First-principles data

Pb6Se5 [C2/m], free carriers (electrons) by r²SCAN + SOC (remark: The undoped crystal's own electrons and holes change the coefficient by 10 μV/K or more up to 10²¹ per cm³ at 300 K, up to 10²¹ at 600 K and up to 10²¹ at 900 K, and the second set's often at heavier doping and lower temperature too. Those values hang on the overlap, and on giving electrons and holes the same relaxation time. r2SCAN can close a real gap. HSE06 gives these bands no gap) => peak τ-scaled power factor σS²/τ at room temperature 8.2 ×10¹⁰ W/(m K² s), peak τ-scaled power factor σS²/τ at 600 K 15 ×10¹⁰ W/(m K² s), peak τ-scaled power factor σS²/τ at 900 K 12 ×10¹⁰ W/(m K² s)
holmium oxysulfate [C2/c], free carriers (electrons) by r²SCAN + SOC => peak τ-scaled power factor σS²/τ at room temperature 5.3 ×10¹⁰ W/(m K² s), peak τ-scaled power factor σS²/τ at 600 K 14 ×10¹⁰ W/(m K² s), peak τ-scaled power factor σS²/τ at 900 K 20 ×10¹⁰ W/(m K² s)
DyPt3B [P4mm] by HSE06 => ratio of electrical conductivity to relaxation time at room temperature without doping 430 ×10¹⁸ per Ω m s, ratio of electrical conductivity to relaxation time at 600 K without doping 430 ×10¹⁸ per Ω m s, ratio of electrical conductivity to relaxation time at 900 K without doping 430 ×10¹⁸ per Ω m s
Ti5Se4 [I4/m] by r2SCAN => percent change in lattice parameter a per 1% change in volume 0.32, % change in c per 1% change in cell volume 0.37
Cu3PSe2S2 [Pmn21] by r2SCAN (remark: without LO-TO splitting) => highest-frequency Γ mode without LO–TO splitting 427 1/cm
Sm3NiGaS7 [P63] by r2SCAN => ω_max 395 1/cm, maximum longitudinal phonon frequency at the Gamma point 395 1/cm, centroid of the phonon DOS 195 1/cm, Debye characteristic temperature from the first moment of the phonon spectrum 375 K, largest frequency gap in the phonon band structure 40 1/cm, vibrational zero-point energy 36.3 meV per atom
Ba2NiFe10Sn2O22 [P-3m1] by r²SCAN+U => square root of the c-axis mean-square displacement (MSD) of Ba at 298 K 0.093 Å, rms thermal displacement of Ba atoms normal to the c axis at 298 K 0.087 Å, square root of the c-axis mean-square displacement (MSD) of Ni at 298 K 0.062 Å, rms thermal displacement of Ni atoms normal to the c axis at 298 K 0.066 Å, square root of the c-axis mean-square displacement (MSD) of Fe at 298 K 0.072 Å, rms thermal displacement of Fe atoms normal to the c axis at 298 K 0.063 Å
LiNdGe [P-62m] by r²SCAN + SOC (remark: The undoped crystal's own electrons and holes change the coefficient by 10 μV/K or more up to 10²⁰ per cm³ at 300 K, up to 10²⁰ at 600 K and up to 10²¹ at 900 K, and the second set's often at heavier doping and lower temperature too. Those values, of which some even have their sign reversed, hang on the overlap, and on giving electrons and holes the same relaxation time. r2SCAN can close a real gap. In the DFT code and without spin-orbit coupling, HSE06 gives these bands no gap) => S (undoped, τ ∝ 1/DOS, 300 K) -62 μV K⁻¹, S (undoped, τ ∝ 1/DOS, 600 K) -53 μV K⁻¹, S (undoped, τ ∝ 1/DOS, 900 K) -44 μV K⁻¹
ZnTiTeO6 [P-31c], at 300 K by r2SCAN => phononic part of the thermal conductivity for heat flow along the crystallographic a axis 3.6 W/m-K, κ_lat (b axis) 3.6 W/m-K, lattice thermal conductivity κl in the c direction 2.9 W/m-K
MgBeSe2 [I-42d] by r2SCAN => cv at 298 K 0.451 J/g·K
Ba2ZrTiS6 [R-3m], free carriers (electrons) by r²SCAN + SOC (remark: The undoped crystal's own electrons and holes change the coefficient by 10 μV/K or more up to 10¹⁸ per cm³ at 300 K, up to 10¹⁹ at 600 K and up to 10²⁰ at 900 K, and the second set's often at heavier doping and lower temperature too. Those values hang on the gap, and on giving electrons and holes the same relaxation time. r2SCAN usually makes a gap too narrow. HSE06 gives these bands a gap of 0.64 eV) => peak τ-scaled power factor σS²/τ at room temperature 5.2 ×10¹⁰ W/(m K² s), peak τ-scaled power factor σS²/τ at 600 K 13 ×10¹⁰ W/(m K² s), peak τ-scaled power factor σS²/τ at 900 K 21 ×10¹⁰ W/(m K² s)
Ba2Mg(BO3)2 [R-3m], temperature: 300 K by r2SCAN => 50% thermal conductivity accumulation frequency at 100 nm grain size 84 1/cm, 90% thermal conductivity accumulation frequency at 100 nm grain size 271 1/cm